Calculated properties

Sc$_{2}$SbBi (P6$_{3}$/mmc, hexagonal), (0001) in-plane biaxial strain of +0.5% / HSE / calculated band gap 0.00 eV
β-Li$_{3}$Sb, (001) in-plane biaxial strain of +3%, no out-of-plane cell relaxation / HSE / calculated band gap 1.06 eV; vs measured: unstrained Li3Sb (β, Fm-3m): band gap 1.25 eV
Zn$_{2}$SnRb$_{2}$Te$_{4}$ (C2/m, monoclinic) / PET-MAD-S 1.6 (machine-learned potential) / bulk modulus B 21 GPa
ordered Mg$_{0.5}$Cd$_{0.25}$Zn$_{0.25}$O (Amm2, orthorhombic) / r²SCAN / heat of formation -2.09 eV per atom